Calculated properties

At the r2SCAN molecular dynamics level, the recoil ejection of TiO4 from the surface of (100) surface of TiN, initially bare, with 8.4 oxygen atoms added per square nanometer (29.64 eV outward normal kick, whole TiO4 moiety with shared ligands, anchored by 1 Ti-N and 4 O-Ti bonds, Ti 0.25 Å below the highest atom, 0.71 nm² cell, 0 K, 1 trajectory) shows a kinetic energy of the TiO4 along the normal (at 114.72 fs) of 1.00 eV.